First-principles data

rev-vdW-DF2 predicts that the reaction dmbd* + O* → CH3C(CH)C(CH2)CH3* + OH* on Ru(0001) (dmbd: 2,3-dimethylbutadiene) has a C-H bond length in the transition state (breaking bond) of 1.50 angstrom, a H–O distance in the transition state, forming bond of 1.28 angstrom, a magnitude of the TS imaginary frequency with the slab atoms held fixed of 1534 1/cm, a transition-state net Bader charge of the adsorbate of -1.25 e and a ZPE correction to the forward barrier of -0.15 eV.